Formula & Symmetry & Case & Theory & Remark & Result \\
\hline
Ba3 Ca1 O9 Ru2 & P6$_3$/mmc, hexagonal & Mo$_{Ru}$, 1 of 4 replaced & r²SCAN+rVV10 & not the ground state & net spin moment of the cell 6 μB; largest spin moment on one atom 1.272 μB \\
Co1 Ni2 Pt1 & P4/mmm, tetragonal & Fe$_{Ni}$, 25% Fe-doped & r2SCAN & - & density of states within about 0.4 eV of the Fermi level 0.861 states/eV per atom; spin polarisation near the Fermi level -68.05 %; net spin moment of the cell 10.06 μB; largest spin moment on one atom 3.134 μB \\
Cu4 O4 S1 Se3 Y4 & I4mm, tetragonal & - & MACE-MPA-0+D3(BJ) (machine-learned potential) & - & shear modulus (Hill average) 34.18 GPa; Young's modulus (Hill average) 89.19 GPa; highest zone-centre vibration of the computed cell 558.4 cm⁻¹; energy of mixing from YCuOSe and YCuOS in the P4/nmm structure 2.235 meV/atom; Poisson's ratio (Hill average) 0.305; longitudinal speed of sound in a polycrystal 4.431 km/s \\
D022 NbAl3 & I4/mmm & Mg substituting for Nb, 1 in 9 & r2SCAN & - & substitution energy 2.8 eV \\
N3 Sc1 Y2 & P$\bar{3}$m1, trigonal & - & r2SCAN & - & volume 14 Å³/atom \\
F6 Fr2 Rh1 Tl1 & Fm$\bar{3}$m, cubic & Mg$_{Tl}$, 1 of 4 replaced & r2SCAN & - & lattice constant a 9.135 Å; mean distance from the doped site to its 6 nearest neighbours 2.224 Å; change in volume per atom -5.524 % \\
S4 V1 W1 & P$\bar{3}$m1, trigonal & Se$_{S}$ (site 1 of 4), 1 of 24 replaced & rVV10 & - & lattice constant a 3.218 Å; lattice constant c 24.60 Å; mean distance from the doped site to its 3 nearest neighbours 2.522 Å; change in volume per atom 0.773 % \\
Nb1 Sn1 Ti2 & Fm$\bar{3}$m, cubic & Ti$_{Sn}^{×}$, 32-site supercell, all Δμ = 0 relative to the elemental phases & r2SCAN & - & defect formation energy 1.5 eV \\
Co1 Sn1 Ti1 & Pnma, orthorhombic & (100) surface, 12.4-Å-thick slab & optPBE-vdW & doubtful: it includes the strain energy of another functional's geometry & surface energy 1.6 J/m2 \\
S2 Sn1 Sr1 & P2$_1$/m, monoclinic & (010) surface, 6.2-Å-thick slab & r2SCAN & - & electron affinity 3.7 eV \\
Sc3Pd2AlGa3 & P-6 & - & SevenNet-0 (machine-learned potential) & - & elastic constant C44 28.40 GPa; highest zone-centre vibration of the computed cell 236.8 cm⁻¹; Poisson's ratio (Hill average) 0.418; longitudinal speed of sound in a polycrystal 4.140 km/s; transverse speed of sound in a polycrystal 1.553 km/s; elastic Debye temperature 200.7 K \\
Cd2 Mg3 S6 Zn1 & P3m1, trigonal & Ga$_{Zn}$, 1 of 4 replaced & r2SCAN & - & substitution energy 1.4 eV \\